PBE+D3(BJ) run on HfSnSe4 (P2/m), freestanding sheet, 2 ML finished: average nearest-neighbor distance = 2.686 Å, z_max − z_min of the atomic positions = 9.325 Å, average spacing between neighboring layers = 6.128 Å
PBE run on TiPtSi (F-43m), (110) surface, 6.3 Å film finished: average nearest-neighbor distance = 2.478 Å, vertical distance between the film's topmost and bottommost nuclei = 4.229 Å, shortest interatomic distance d_min = 2.420 Å
PBEsol run on PdAuIn4Sb4 (C222), (010) face, t_film = 11.8 Å finished: average nearest-neighbor distance = 2.801 Å, vertical distance between the film's topmost and bottommost nuclei = 9.154 Å, shortest interatomic distance d_min = 2.740 Å
r²SCAN run on α-cristobalite SiO2, (001) face, t_film = 8.9 Å finished: average nearest-neighbor distance = 1.583 Å, vertical distance between the film's topmost and bottommost nuclei = 7.714 Å, shortest interatomic distance d_min = 1.513 Å
PBE run on TiO2 (Pnma), (001) face, t_film = 4.5 Å finished: average nearest-neighbor distance = 1.868 Å, vertical distance between the film's topmost and bottommost nuclei = 3.216 Å, shortest interatomic distance d_min = 1.816 Å
PBE run on beta′-AuZn, (110) face, t_film = 11.2 Å finished: average nearest-neighbor distance = 2.750 Å, vertical distance between the film's topmost and bottommost nuclei = 9.253 Å, shortest interatomic distance d_min = 2.734 Å
PBE run on ZrTiGe2 (R-3m), (11-20) face, t_film = 7.6 Å finished: average nearest-neighbor distance = 2.592 Å, vertical distance between the film's topmost and bottommost nuclei = 6.278 Å, shortest interatomic distance d_min = 2.499 Å
PBEsol run on PbS2 (I4/mcm), (100) face, t_film = 9.1 Å finished: average nearest-neighbor distance = 2.367 Å, vertical distance between the film's topmost and bottommost nuclei = 7.234 Å, shortest interatomic distance d_min = 2.067 Å
PBEsol run on YPtZn (I4mm), (110) surface, 12.4 Å film finished: average nearest-neighbor distance = 2.725 Å, vertical distance between the film's topmost and bottommost nuclei = 10.23 Å, shortest interatomic distance d_min = 2.568 Å
PBE run on SnSiO4 (Cmmm), (010) face, t_film = 9.8 Å finished: average nearest-neighbor distance = 1.868 Å, vertical distance between the film's topmost and bottommost nuclei = 8.853 Å, shortest interatomic distance d_min = 1.748 Å
PBEsol run on WMo (Cmmm), (100) face, t_film = 9.4 Å finished: average nearest-neighbor distance = 2.641 Å, vertical distance between the film's topmost and bottommost nuclei = 7.566 Å, shortest interatomic distance d_min = 2.609 Å
rev-vdW-DF2 run on tungstenite (WS2) (P6_3/mmc), freestanding sheet, 4 ML finished: average nearest-neighbor distance = 2.416 Å, z_max − z_min of the atomic positions = 21.81 Å, average spacing between neighboring layers = 6.218 Å
PBEsol run on HfCoSi (F-43m), (110) face, t_film = 6.1 Å finished: average nearest-neighbor distance = 2.339 Å, vertical distance between the film's topmost and bottommost nuclei = 4.046 Å, shortest interatomic distance d_min = 2.311 Å
PBE run on Hf4ZrN5 (Immm), (010) surface, 4.5 Å film finished: average nearest-neighbor distance = 2.235 Å, vertical distance between the film's topmost and bottommost nuclei = 2.468 Å, shortest interatomic distance d_min = 2.200 Å
PBE run on gamma-TiAl, (110) face, t_film = 17.9 Å finished: average nearest-neighbor distance = 2.803 Å, vertical distance between the film's topmost and bottommost nuclei = 15.91 Å, shortest interatomic distance d_min = 2.780 Å
PBE run on CaBeTiPb2 (P4/nmm), (100) face, t_film = 4.5 Å finished: average nearest-neighbor distance = 2.720 Å, vertical distance between the film's topmost and bottommost nuclei = 2.966 Å, shortest interatomic distance d_min = 2.571 Å
PBE run on TaTiO4 (Cmmm), (010) surface, 6.8 Å film finished: average nearest-neighbor distance = 1.956 Å, vertical distance between the film's topmost and bottommost nuclei = 6.288 Å, shortest interatomic distance d_min = 1.917 Å
PBE+D3(BJ) run on AlNbTe4 (P2/m), sheet, 2 layers finished: average nearest-neighbor distance = 2.742 Å, z_max − z_min of the atomic positions = 10.05 Å, average spacing between neighboring layers = 6.505 Å
PBE run on CoNiGeSi (P2_1/m), (001) face, t_film = 5.9 Å finished: average nearest-neighbor distance = 2.280 Å, vertical distance between the film's topmost and bottommost nuclei = 4.791 Å, shortest interatomic distance d_min = 2.267 Å
PBEsol run on L11 NiCu, (10-10) face, t_film = 5.7 Å finished: average nearest-neighbor distance = 2.410 Å, vertical distance between the film's topmost and bottommost nuclei = 4.796 Å, shortest interatomic distance d_min = 2.350 Å
PBEsol run on hexagonal VSi2, (0001) face, t_film = 10.6 Å finished: average nearest-neighbor distance = 2.475 Å, vertical distance between the film's topmost and bottommost nuclei = 8.560 Å, shortest interatomic distance d_min = 2.432 Å
PBE run on IrCo2Ni (Pmmm), (110) face, t_film = 8.4 Å (remark: not the ground state) finished: average nearest-neighbor distance = 2.493 Å, vertical distance between the film's topmost and bottommost nuclei = 6.338 Å, shortest interatomic distance d_min = 2.460 Å
PBEsol run on Co2GaAl2 (P3m1), (11-20) surface, 4.0 Å film finished: average nearest-neighbor distance = 2.389 Å, vertical distance between the film's topmost and bottommost nuclei = 2.382 Å, shortest interatomic distance d_min = 2.378 Å
PBEsol run on YSc2N3 (P-3m1), (10-10) face, t_film = 5.6 Å finished: average nearest-neighbor distance = 2.018 Å, vertical distance between the film's topmost and bottommost nuclei = 4.145 Å, shortest interatomic distance d_min = 1.973 Å